Q: What does r2SCAN give for a free-standing 1.76 nm thick (101) film of Ta2Si (I4/mcm, no. 140) (27 atomic layers, both faces Ta-terminated and cut 0.34 Å above the next Si layer, 300 K, current along [010]) (remark: not checked against measurements)?
A: The conductance per unit width in the ballistic limit is 4.71 G₀/nm, the ballistic conductance per unit area is 0.207 ×10¹⁵ S/m², the area-normalized ballistic conductance relative to bulk is 0.503 and the conductivity normalised by its bulk value at the same constant τ is 0.186.

Q: What does RPBE on rescaled r²SCAN geometries give for a free-standing 0.78 nm thick (10-10) film of Cu2Al3 (P-3m1) (7 atomic layers, both faces Al-terminated, 300 K, current along [0001]) (remark: not checked against measurements)?
A: The conductance per unit width in the ballistic limit is 5.09 G₀/nm, the ballistic conductance per unit area is 0.496 ×10¹⁵ S/m², the area-normalized ballistic conductance relative to bulk is 0.807 and the conductivity normalised by its bulk value at the same constant τ is 0.568.

Task: estimate the RPBE on rescaled r²SCAN geometries result for a free-standing 0.67 nm thick (100) film of NbP (I4_1md, no. 109) (4 atomic layers, with 2.6 N atoms/nm² adsorbed in an ordered layer on the top face, 300 K, current along [010]) (remark: not checked against measurements; functionals differ widely on its moments).
Answer: conductance per unit width in the ballistic limit 3.67 G₀/nm, ballistic conductance per unit area 0.422 ×10¹⁵ S/m², area-normalized ballistic conductance relative to bulk 6.80, conductivity normalised by its bulk value at the same constant τ 3.00 and G_bal/G_bal,clean along the same crystal direction 0.897

Q: What does RPBE on rescaled r²SCAN geometries give for a free-standing 4.06 nm thick (110) film of ScAl (Pm-3m) (17 atomic layers, 300 K, current along [001]) (remark: not checked against measurements)?
A: The conductance per unit width in the ballistic limit is 19.5 G₀/nm, the ballistic conductance per unit area is 0.369 ×10¹⁵ S/m², the area-normalized ballistic conductance relative to bulk is 0.973 and the conductivity normalised by its bulk value at the same constant τ is 0.881.

Task: estimate the RPBE on rescaled r²SCAN geometries result for a free-standing 0.21 nm thick (110) film of PtAl2 (Fm-3m, no. 225) (1 atomic layer, 300 K, current along [001]) (remark: not checked against measurements).
Answer: ballistic conductance per unit width for a Fermi level shift of -0.2 eV 1.99 G₀/nm, ballistic conductance per unit width for a Fermi level shift of -0.1 eV 2.33 G₀/nm, ballistic conductance per unit width for a Fermi level shift of +0.1 eV 2.88 G₀/nm and ballistic conductance per unit width for a Fermi level shift of +0.2 eV 3.11 G₀/nm

Q: What does r2SCAN give for a free-standing 0.64 nm thick (110) film of OsAl (Pm-3m) (3 atomic layers, 300 K, current along [001]) (remark: not checked against measurements)?
A: The ballistic conductance per unit width for a Fermi level shift of -0.2 eV is 8.52 G₀/nm, the ballistic conductance per unit width for a Fermi level shift of -0.1 eV is 8.43 G₀/nm, the ballistic conductance per unit width for a Fermi level shift of +0.1 eV is 9.55 G₀/nm and the ballistic conductance per unit width for a Fermi level shift of +0.2 eV is 8.14 G₀/nm.

Q: What does PBEsol on rescaled r²SCAN geometries give for a free-standing 1.24 nm thick (010) film of TiSi2 (Fddd, no. 70) (with a the shortest axis and c the longest, 18 atomic layers, both faces Si-terminated and cut 0.72 Å above the next Ti layer, with 4.9 F atoms/nm² adsorbed in an ordered layer on the top face, 300 K, current along [100]) (remark: not checked against measurements)?
A: The conductance per unit width in the ballistic limit is 7.06 G₀/nm, the ballistic conductance per unit area is 0.445 ×10¹⁵ S/m², the area-normalized ballistic conductance relative to bulk is 0.662, the conductivity normalised by its bulk value at the same constant τ is 0.425 and the G_bal/G_bal,clean along the same crystal direction is 0.753.

Q: What does PBEsol + non-self-consistent spin-orbit coupling on rescaled r²SCAN geometries give for a free-standing 1.65 nm thick (101) film of Pt2Si (I4/mmm, no. 139) (15 atomic layers, both faces Pt-terminated and cut 0.82 Å above the next Si layer, 300 K, current along [010]) (remark: not checked against measurements)?
A: The conductance per unit width in the ballistic limit is 9.55 G₀/nm, the ballistic conductance per unit area is 0.451 ×10¹⁵ S/m², the area-normalized ballistic conductance relative to bulk is 0.939 and the conductivity normalised by its bulk value at the same constant τ is 0.707.

Task: estimate the RPBE on rescaled r²SCAN geometries result for a free-standing 0.78 nm thick (10-10) film of TaSi2 (P6_222, no. 180) (11 atomic layers, both faces Si-terminated and cut 0.66 Å above the next Si layer, 300 K, current along [1-210]) (remark: not checked against measurements).
Answer: conductance per unit width in the ballistic limit 2.84 G₀/nm, ballistic conductance per unit area 0.278 ×10¹⁵ S/m², area-normalized ballistic conductance relative to bulk 0.754 and conductivity normalised by its bulk value at the same constant τ 0.447